We ran r²SCAN+rVV10 on orthorhombic Rb3IrO2 in Pnnm, orthorhombic and found that its Ir spin moment magnitude (with SOC) is 0.82 Bohr magnetons and its O spin moment magnitude (with SOC) is 0.27 Bohr magnetons.

We ran r²SCAN+U+rVV10 on tetragonal CuMnI4 in I-4, tetragonal and found that its Cu spin moment magnitude (with SOC) is 0.23 Bohr magnetons, its Mn spin moment magnitude (with SOC) is 4.45 Bohr magnetons and its net spin magnetic moment including spin–orbit interaction is 4.13 μB per formula unit.

We ran r²SCAN on trigonal Gd2PuO6 in P-3m1, trigonal and found that its Gd spin moment magnitude (with SOC) is 6.82 Bohr magnetons, its Pu spin moment magnitude (with SOC) is 1.85 Bohr magnetons and its net spin magnetic moment including spin–orbit interaction is 15.87 μB per formula unit.

We ran r²SCAN on orthorhombic Ti5WMn6 in Cmmm, orthorhombic and found that its Ti spin moment magnitude (with SOC) is 0.57 Bohr magnetons, its W spin moment magnitude (with SOC) is 0.49 Bohr magnetons and its net spin magnetic moment including spin–orbit interaction is 3.05 μB per formula unit.

We ran r²SCAN on rhombohedral NpHO in R-3m, rhombohedral and found that its Np spin moment magnitude (with SOC) is 3.07 Bohr magnetons.

We ran r²SCAN+U on Ba2CaPuO6 in C2/m and found that its Pu spin moment magnitude (with SOC) is 1.94 Bohr magnetons.

We ran r²SCAN on tetragonal Am4CmN5 in I4/m, tetragonal and found that its Am spin moment magnitude (with SOC) is 5.36 Bohr magnetons, its abs(m_s) on Cm (SOC) is 6.31 Bohr magnetons, its N spin moment magnitude (with SOC) is 0.30 Bohr magnetons and its net spin magnetic moment including spin–orbit interaction is 30.16 μB per formula unit.

We ran r²SCAN+U+rVV10 on tetragonal Tl2ZnMnBr6 in I4, tetragonal and found that its Mn spin moment magnitude (with SOC) is 4.46 Bohr magnetons.

We ran r²SCAN+rVV10 on orthorhombic LuCmSe3 in Cmcm, orthorhombic and found that its abs(m_s) on Cm (SOC) is 6.59 Bohr magnetons.

When trigonal HfZr2Mn9 in P3m1, trigonal is calculated with r²SCAN, the Hf spin moment magnitude (with SOC) is 0.15 Bohr magnetons and the Zr spin moment magnitude (with SOC) is 0.26 Bohr magnetons.

We ran r²SCAN+U on monoclinic Cs2RbPuCl6 in P21/c, monoclinic and found that its Pu spin moment magnitude (with SOC) is 4.55 Bohr magnetons and its net spin magnetic moment including spin–orbit interaction is 4.85 μB per formula unit.

We ran r²SCAN+U on monoclinic Zn2MnTeO6 in C2/c, monoclinic and found that its Mn spin moment magnitude (with SOC) is 4.20 Bohr magnetons.